Computed values

We ran r2SCAN with half a core hole on an O atom (neighbours Zn at 1.93 Å (which has 5 O), Zn at 1.96 Å (4 O), Zn at 2.13 Å (4 O), In at 2.36 Å (6 O)) in amorphous InGaZnO4 (a-InGaZnO4) (defect-free, melt-quenched sample 8, broadened by 1 eV, energy scale aligned to the experimental peak of ZnO) (remark: such values missed their lab check; a learned potential made the glass) and found that its oxygen K-edge photoabsorption onset (defined by σ reaching 0.25 Mb) is 531.46 eV, its intensity-weighted mean energy of the O K-edge absorption (528–548 eV) is 538.63 eV, its O K-edge NEXAFS peak position (1st of 3) is 533.5 eV, its E_peak (O K-edge XAS, 2nd of 3 peaks) is 537.6 eV and its energy of the 3rd of 3 peaks in the O K-edge XAS spectrum is 541.0 eV. When hafnium at the silicon position in low quartz (silica) (most stable configuration of each charge state) is calculated with HSE06 (remark: not checked against measurements), the Ω_rel at q = 0 is 23.5 Å^3, the rate of change of formation energy with (001) in-plane biaxial tensile strain at charge 0 is -88 meV/%, the dE_f/dε for uniaxial stress ∥ [100] (ε > 0 in tension, q = 0, min. over orientations) is -69 meV/% and the dE_f/dε for uniaxial stress ∥ [100] (ε > 0 in tension, q = 0, max. over orientations) is 11 meV/%.